First-principles data

TlGaF6 (R-3, #148) by SevenNet-0 (machine-learned potential) -> Hill-averaged shear modulus GH 21.46 GPa, aggregate Young's modulus Y (VRH) 50.20 GPa, C11 48.50 GPa, C12 -0.75 GPa, C13 21.97 GPa, C33 58.18 GPa
LiBaBiICl5 (P1, #1) by r2SCAN (remark: doubtful) -> hole effective mass (harmonic mean over directions) 2.108 m0
AgInS2 (P3m1, #156), on the lattice of AgInSe2 by PBEsol -> mean nearest-neighbor separation 2.515 angstrom, S-site bond length averaged over the 4 nearest neighbours 2.634 angstrom
Cs2LiCrF6 (P-3m1, #164) by PBEsol -> cell volume per atom 16.7 Å³ per atom
CaInCuS3 (Cmcm, #63) by HSE06 -> computed smallest valence-to-conduction band gap at the same k-point 1.825 eV
SmCoSi (P4/nmm, #129), at 3 GPa by PBEsol -> average DOS within approximately ±0.2 eV of the Fermi level 3.045 states/eV per atom, spin polarization near EF 77.61 %, maximum spin magnetic moment on a single atom 5.465 μ_B
WMoCo (Imm2, #44) by HSE06 -> average DOS within approximately ±0.2 eV of the Fermi level 0.610 states/eV per atom, mean magnitude of the group velocity on the Fermi surface 4.131 10⁵ m/s
Pb3Be3S2Se4 (Cm), -1.5% uniaxial strain along [010] by r2SCAN -> distance from lead to the furthest atom in its first coordination sphere 3.104 angstrom, mean strain normal to the load axis 0.337 %
CdMnSi (P4/nmm, #129) by MS2 (remark: not the ground state) -> average DOS within approximately ±0.2 eV of the Fermi level 0.609 states/eV per atom, spin polarization near EF -6.35 %, maximum spin magnetic moment on a single atom 2.704 μ_B
BaIr2Tl5 (Immm, #71) by PBEsol -> average DOS within approximately ±0.2 eV of the Fermi level 0.480 states/eV per atom
TiCu2Al (P4/mmm) by PET-OMat-S (machine-learned potential) (remark: without LO-TO splitting) -> highest Γ-point phonon frequency 277 cm-1
In2Te (Cmcm, #63) by SevenNet-l3i5 (machine-learned potential) -> cell volume per atom 32.4 Å³ per atom